DFT results

When AuPTe (Cm, monoclinic) is calculated with M06-SX, the calculated band gap E_g is 0.00 eV.